We ran GGA-PBEsol on the band of the symmetric Si-C stretch of CH3 bonded to Si (mixed with the symmetric Si-O stretch of O bonded to two Si; one mode per cell) at the reacting site before the step O-SiMe3* + ZrCp(NMe2)3 → O-Zr(C5H5)(NMe2)2* + SiMe3(NMe2) (earlier: SiMe3(NMe2) binds at O-H and loses NMe2 as HNMe2) on Q³ α-cristobalite SiO2(101) surface (4.9 SiOH nm⁻²) (slab model with a cell area of 1.6 nm²) (remark: not checked against measurements; less sure, as it couples to atoms that were held) and found that its infrared intensity (per cell, field normal to the surface) is 5.6 km/mol.
When gaseous SiCl3(OCH2CF3) (name: trichloro(2,2,2-trifluoroethoxy)silane) is calculated with G0W0@ωB97X-D3(BJ)//ωB97X-D3(BJ), the binding energy of occupied level 1 (counted from the highest, with levels of like energy grouped) is 12.2 eV, the binding energy of occupied level 2 (counted from the highest, with levels of like energy grouped) is 12.3 eV, the binding energy of occupied level 3 (counted from the highest, with levels of like energy grouped) is 12.5 eV, the binding energy of occupied level 4 (counted from the highest, with levels of like energy grouped) is 12.9 eV, the binding energy of occupied level 5 (counted from the highest, with levels of like energy grouped) is 13.0 eV and the binding energy of occupied level 6 (counted from the highest, with levels of like energy grouped) is 13.3 eV.
When an N atom (bonded to 2 C and Ta, and to W of the surface; one of 3 alike) of intact adsorbed Ta(NMe2)5 on bare W(110) surface (0.88 nm⁻² coverage) is calculated with r2SCAN on r2SCAN+rVV10 geometries (remark: partly dissociated, with a bond stretched by over 18%; at best metastable, as a reacted form is lower), the Bader charge of N (ground state) is -1.27 e, the Bader charge of N (with the core hole, counting its charge) is -1.21 e, the adsorbate's gain of Bader electrons with the core hole (which overstates the charge transfer) is 0.67 and the range of the initial-state N 1s shifts over the like atoms (highest less lowest) is 0.08 eV.
When a complex of a lithium interstitial and a strontium substitutional on hafnium (Li_{i}–Sr_{Hf}) in baddeleyite-type hafnium dioxide (charge 0, spin 1/2, about C1 symmetry, nucleus: Hf with 7 O at 2.02 to 2.70 Å and 1 Li at 2.57 Å, 2.7 Å from the atom with the most spin) is calculated with DD-PBE0 on HSE06 geometries (remark: this charge is never the stable one), the net spin on the atom (in its Voronoi cell) is -0.013 electrons.
We ran r²SCAN on an O atom (bonded to 2 In and 1 Ga; 2.44 Å from the defect) at an O vacancy holding one H (charge -1; as H on metal; the missing O was bonded to 4 In; nearest metals In at 2.1 Å, In at 2.1 Å, In at 2.5 Å, In at 2.6 Å and In at 2.8 Å) in amorphous multicomponent oxide with In, Ga and Zn cations in a mole ratio of 3:1:1 (remark: not checked against measurements; a learned potential made the glass; it may ionize in a larger cell; metals trap two of the electrons, and in HSE06 such forms are almost never as stable as charge +1; without the cell's charged background, about 0.2 eV higher per unit of positive charge; with the core hole its sign may differ) and found that its initial-state O 1s binding-energy shift (relative to its element's mean in the defect-free film) is -0.22 eV and its initial-state O 1s binding-energy shift (relative to the same atom without the defect) is 0.05 eV.
We ran HSE on Si on Hf's site next to W on Hf's site in HfZrO4 [Pc] (polar orthorhombic phase, Hf and Zr in alternate (001) planes, charge +1, spin 1/2, about C1 symmetry, nucleus: Zr with 7 O at 2.05 to 2.26 Å, 3.38 Å from the atom with the most spin) (remark: hardly checked against measurements for such a metal; the isotropic part is numerically unsure by about 3 MHz; the isotropic part lacks core polarization) and found that its principal ⁹¹Zr hyperfine value (smallest in size) is -17.7 MHz, its principal ⁹¹Zr hyperfine value (middle in size) is -19.2 MHz and its principal ⁹¹Zr hyperfine value (largest in size) is -20.5 MHz.
When an O atom (bonded to 3 In and 1 Zn; 2.00 Å from the defect) at an O vacancy (charge +2; the missing O was bonded to 3 In and 1 Zn; nearest metals Zn at 1.8 Å, In at 2.5 Å, In at 2.7 Å, In at 2.7 Å and Zn at 3.0 Å) in non-crystalline In-Zn oxide of metal composition In:Zn = 1:1 is calculated with r²SCAN (remark: not checked against measurements; a learned potential made the glass; includes a lasting rearrangement of the glass; without the cell's charged background, about 0.2 eV higher per unit of positive charge; with the core hole its sign may differ), the initial-state O 1s binding-energy shift (relative to its element's mean in the defect-free film) is 0.10 eV and the initial-state O 1s binding-energy shift (relative to the same atom without the defect) is 0.31 eV.
We ran GGA-PBEsol on a kink in a densely packed, square-faceted step of type A on the (111) facet of iridium [No. 225] (averaged over iridium atoms having 10 neighbors within a 3.25 Å radius, from high-index (9 7 13) without reconstruction, 6.8 Å between kinks, terraces of width 9.1 Å) and found that its outward displacement from the bulk site (normal to the vicinal surface) is 0.06 Å, its mean change in its bond lengths from the bulk is 0.1 % and its centre of its occupied d states (relative to the Fermi level) is -3.27 eV.
When a chlorine substitutional on nitrogen (ClN) in gallium(III) nitride (charge state +2) is calculated with r2SCAN + T-matrix (remark: not checked against measurements; the defect's scattering is probably a little low; a charged defect's resonance can depend on the cell's size), the lowest resonant phonon-scattering frequency (sharp or broad, from the scattering phase shifts) is 3.2 THz.
When a nitrogen substitutional on oxygen (NO) in hafnon (hafnium orthosilicate) is calculated with G0W0@r2SCAN + r2SCAN relaxation energies (remark: the host's gap may be too narrow; not converged with the cell's size; not checked against measurements), the transition level above valence band (0/-1) is 3.00 eV.
We ran harmonic transition-state theory on r2SCAN+rVV10//rev-vdW-DF2 on CH3NH2(ads) → CH2NH2(ads) + H(ads) on RuAl(110) with mixed Al/Ru termination (remark: the same calculation in rev-vdW-DF2 missed its lab check on barriers; the slab's lower magnetic state isn't used) and found that its log10 of the forward rate constant in s⁻¹ (200 °C) is 6.8, its log10 of the forward rate constant in s⁻¹ (300 °C) is 7.7, its log10 of the forward rate constant in s⁻¹ (400 °C) is 8.4, its log10 of the backward rate constant in s⁻¹ (300 °C, per site at unit coverages) is 4.7 and its log10 of the reaction probability per collision from the gas (300 °C) is 0.0.
We ran rev-vdW-DF2//r2SCAN+rVV10 on acetone adsorbed on Si(111), with one H on each top Si atom (coverage 0.87 per nm², reacted: C3H7O (with H from the surface, on Si)) (remark: not checked against measurements; other products may be lower) and found that its reactive adsorption energy from the gas (negative if exothermic) is -1.56 eV.
When interstitial H in amorphous In-Ga oxide (In:Ga = 1:2) (mean over samples) is calculated with DD-PBE0 + transition-state theory with r2SCAN prefactors (remark: a learned potential made the glass; the activation energy is too high, to judge by measurements), the log10 of the defect's diffusivity in cm²/s (charge +1, at 100 °C) is -19.1, the log10 of the defect's diffusivity in cm²/s (charge +1, at 200 °C) is -15.4 and the log10 of the defect's diffusivity in cm²/s (charge +1, at 300 °C) is -12.9.
We ran RPBE on Sn segregated to the coincidence interface between Ru(0001) and N-terminated TaN(0001) in the WC structure (areal solute density 1/1.01 nm⁻², commensurate 16:13 surface cells, θ = 13.9°, ε(TaN) = 2.2%, 2.2%) (remark: the same calculation in r2SCAN missed its lab check; an idealized interface, with no sites tried inside the TaN; the fracture surfaces are metastable) and found that its Rice-Wang change in the work of separation per solute atom (negative if embrittling) (solute on the Ru fracture surface) is -1.87 eV.
We ran transition-state theory on r2SCAN+rVV10 on the reaction O-Ta(NtBu)(NEt2)2* + H2O → O-Ta(NtBu)(NEt2)(OH)* + HNEt2 (co-reactant's ligand exchange; following O-H* + Ta(NtBu)(NEt2)3 → O-Ta(NtBu)(NEt2)2* + HNEt2; the grafted Ta is bonded to one O of the surface) on amorphous Ta2O5 with 4.7 OH per nm² (1.27 nm² cell) (remark: this method missed its lab check on barriers; one patch of a glass that a learned potential made; the starting surface has a lower form) and found that its log10 of the rate constant of crossing the barrier in s⁻¹ (from the adsorbed state, 100 °C) is 9.5, its log10 of the rate constant of crossing the barrier in s⁻¹ (from the adsorbed state, 200 °C) is 10.3, its log10 of the rate constant of crossing the barrier in s⁻¹ (from the adsorbed state, 300 °C) is 10.8 and its log10 of the rate constant of crossing the barrier in s⁻¹ (from the adsorbed state, 400 °C) is 11.1.
When an isolated 2.98 nm thick (001) slab of titanium disilicide [No. 70] (a < b < c, 14 atomic layers thick, ordered H adlayer on the top surface at 5.1 atoms/nm²) is calculated with RPBE on rescaled r2SCAN geometries (remark: this method missed its lab check on elements' work functions), the work function (mean of the top and bottom faces) is 3.68 eV.